## amorphous oxide with a metal composition of In:Ga:Zn = 3:2:1, Ga atom (neighbours O at 1.85, 1.85 and 1.90 Å; nearest metal Ga at 3.03 Å; 2.02 Å from the defect) with the most spin in its sphere at an O vacancy holding one H (charge 0; as H on metal; the missing O was bonded to 2 In, 1 Ga and 1 Zn; nearest metals Zn at 1.9 Å, Ga at 2.0 Å, In at 2.5 Å, In at 3.0 Å and In at 3.6 Å)
HSE06 on r2SCAN geometries results
remark: a learned potential made the glass; it may ionize in a larger cell; this form is never the stable one in HSE06
s contribution to the local spin moment in the PAW sphere: 0.137 electrons
atomic p spin population (PAW sphere): 0.107 electrons
d-orbital spin population in the atom's PAW sphere: 0.009 electrons

## gallium zinc oxide (amorphous, 2 Ga per 1 Zn), Ga atom (neighbours O at 1.83, 1.84, 1.91, 1.92 and 2.32 Å; nearest metal Zn at 3.08 Å; 4.8 Å from the defect) at an O vacancy holding one H (charge 0; as H on metal; the missing O was bonded to 2 Ga and 2 Zn; nearest metals Zn at 1.9 Å, Ga at 2.0 Å, Zn at 2.4 Å, Ga at 2.4 Å and Zn at 3.4 Å)
LAK on r2SCAN geometries results
remark: a learned potential made the glass; it may ionize in a larger cell; this form is never the stable one in HSE06
s contribution to the local spin moment in the PAW sphere: 0.006 electrons
atomic p spin population (PAW sphere): 0.005 electrons
d-orbital spin population in the atom's PAW sphere: 0.001 electrons

## amorphous oxide with a metal composition of In:Ga:Zn = 2:3:1, O atom (neighbours Ga at 1.80 Å (which has 3 O), Ga at 1.81 Å (4 O); 3.23 Å from the defect) at an O vacancy holding one H (charge 0; as H on metal; the missing O was bonded to 2 In, 1 Ga and 1 Zn; nearest metals In at 2.0 Å, Zn at 2.2 Å, Ga at 2.4 Å, In at 2.9 Å and Ga at 3.5 Å)
HSE06 on r2SCAN geometries results
remark: a learned potential made the glass; it may ionize in a larger cell; this form is never the stable one in HSE06
s contribution to the local spin moment in the PAW sphere: 0.003 electrons
atomic p spin population (PAW sphere): 0.046 electrons

## amorphous In-Ga-Zn oxide (In:Ga:Zn = 1:1:4), In atom (neighbours O at 2.06, 2.11, 2.13, 2.25, 2.29 and 2.62 Å; nearest metal Ga at 2.92 Å; 5.06 Å from the defect) at an O vacancy holding one H (charge 0; as H on metal; the missing O was bonded to 2 Ga and 2 Zn; nearest metals Ga at 1.8 Å, Zn at 1.8 Å, Zn at 2.5 Å, Ga at 2.6 Å and Zn at 3.3 Å)
LAK on r2SCAN geometries results
remark: a learned potential made the glass; it may ionize in a larger cell; this form is never the stable one in HSE06
s contribution to the local spin moment in the PAW sphere: 0.003 electrons
atomic p spin population (PAW sphere): 0.001 electrons
d-orbital spin population in the atom's PAW sphere: 0.000 electrons

## amorphous InGaZnO4 with a low mass density of 5.24 g cm⁻³, O atom (neighbours Zn at 1.95 Å (which has 3 O), Ga at 1.97 Å (5 O), Zn at 2.02 Å (5 O), In at 2.26 Å (4 O); H at 2.12 Å; 2.12 Å from the defect) at an O vacancy with one H 3.9 Å away (charge 0; as H on metal; the missing O was bonded to 1 In, 2 Ga and 1 Zn; the metals nearest to the vacant site are In at 2.0 Å, Zn at 2.3 Å, Zn at 2.4 Å, In at 2.6 Å and Zn at 3.5 Å)
HSE06 on r2SCAN geometries results
remark: a learned potential made the glass; it may ionize in a larger cell; this form is never the stable one in HSE06
s contribution to the local spin moment in the PAW sphere: 0.010 electrons
atomic p spin population (PAW sphere): 0.050 electrons

## indium zinc oxide (amorphous, 1 In per 1 Zn), O atom (neighbours Zn at 1.97 Å (which has 4 O), In at 2.22 Å (4 O), In at 2.26 Å (5 O), In at 2.30 Å (5 O); 4.16 Å from the defect) at an O vacancy holding one H (charge 0; as H on metal; the missing O was bonded to 3 In; nearest metals In at 2.0 Å, In at 2.3 Å, Zn at 2.8 Å, In at 2.8 Å and Zn at 3.2 Å)
LAK on r2SCAN geometries results
remark: a learned potential made the glass; it may ionize in a larger cell; this form is never the stable one in HSE06
s contribution to the local spin moment in the PAW sphere: 0.011 electrons
atomic p spin population (PAW sphere): 0.070 electrons

## gallium zinc oxide (amorphous, 1 Ga per 5 Zn), Zn atom (neighbours O at 1.89 and 1.95 Å; nearest metal Zn at 2.65 Å; 2.07 Å from the defect) with the most spin in its sphere at an O vacancy holding one H (charge 0; as H on metal; the missing O was bonded to 4 Zn; nearest metals Zn at 1.9 Å, Zn at 2.0 Å, Zn at 2.1 Å, Zn at 2.4 Å and Zn at 3.6 Å)
r²SCAN results
remark: a learned potential made the glass; this form is never the stable one in HSE06
s contribution to the local spin moment in the PAW sphere: 0.095 electrons
atomic p spin population (PAW sphere): 0.065 electrons
d-orbital spin population in the atom's PAW sphere: 0.008 electrons

## amorphous oxide with a metal composition of In:Ga:Zn = 2:1:1, O atom (neighbours Zn at 2.01 Å (which has 4 O), In at 2.16 Å (5 O), In at 2.23 Å (5 O), In at 2.31 Å (6 O); 2.75 Å from the defect) at an O vacancy with one H 2.3 Å away (charge 0; as H on metal; the missing O was bonded to 4 In; the metals nearest to the vacant site are In at 1.9 Å, In at 2.3 Å, In at 2.6 Å, In at 2.8 Å and In at 3.5 Å)
HSE06 on r2SCAN geometries results
remark: a learned potential made the glass; this form is never the stable one in HSE06
s contribution to the local spin moment in the PAW sphere: 0.004 electrons
atomic p spin population (PAW sphere): 0.025 electrons

## indium zinc oxide (amorphous, 1 In per 5 Zn), O atom (neighbours Zn at 2.08 Å (which has 4 O), In at 2.08 Å (5 O), In at 2.15 Å (4 O), In at 2.25 Å (5 O); 3.57 Å from the defect) at an O vacancy holding one H (charge 0; as H on metal; the missing O was bonded to 1 In and 3 Zn; nearest metals Zn at 1.9 Å, Zn at 2.2 Å, Zn at 2.2 Å, In at 2.7 Å and Zn at 3.1 Å)
HSE06 on r2SCAN geometries results
remark: a learned potential made the glass; it may ionize in a larger cell; this form is never the stable one in HSE06
s contribution to the local spin moment in the PAW sphere: 0.008 electrons
atomic p spin population (PAW sphere): 0.060 electrons

## gallium zinc oxide (amorphous, 1 Ga per 1 Zn), Ga atom (neighbours O at 1.84, 1.86 and 1.96 Å; H at 1.55 Å; nearest metal Ga at 3.12 Å; 1.55 Å from the defect) at an O vacancy holding one H (charge 0; as H on metal; the missing O was bonded to 2 Ga and 1 Zn; nearest metals Ga at 1.8 Å, Ga at 1.8 Å, Ga at 3.5 Å, Zn at 3.6 Å and Zn at 3.6 Å)
LAK on r2SCAN geometries results
remark: a learned potential made the glass; this form is never the stable one in HSE06
s contribution to the local spin moment in the PAW sphere: 0.008 electrons
atomic p spin population (PAW sphere): 0.013 electrons
d-orbital spin population in the atom's PAW sphere: 0.011 electrons